{"formula": "α-quartz SiO2", "sg": "P3_221, trigonal", "case": "P-on-O substitution (P_O), net magnetization 1 μB (q = +2), 2 μB (q = +1), metastable geometry for q = +1", "xc": "HSE06", "remark": "it has rearranged away from the named sites; the carrier changes its orbital on the way; one vibration describes it poorly; such barriers missed their lab check, and real ones can be far lower", "classical capture barrier from the configuration-coordinate curves (electron capture at charge +2) [eV]": 1.37, "Marcus capture barrier (electron capture at charge +2) [eV]": 0.89}
{"formula": "monoclinic HfO2", "sg": "P21/c", "case": "vacancy of O, on the O site with 3 Hf neighbours at a mean 2.08 Å, net spin 0 μB at charge +2 and 1 μB at charge +1", "xc": "r2SCAN", "remark": "the host also self-traps holes; such barriers missed their lab check, and real ones can be far lower", "classical capture barrier from the configuration-coordinate curves (hole capture at charge +1) [eV]": 0.66, "Marcus capture barrier (hole capture at charge +1) [eV]": 0.58}